Rb2SiF6 (#225), lattice fixed to that of K2SiF6 | GGA-PBEsol | lowest optical phonon at the zone centre (negative if imaginary): 104.3 cm⁻¹ | mean electronic relative permittivity: 2.073 | long-wavelength refractive index (mean over directions): 1.440 | birefringence (extraordinary less ordinary index): 0.000; vs measured: unstrained Rb2SiF6 (Fm-3m): refractive index = 1.3534 (at 589 nm)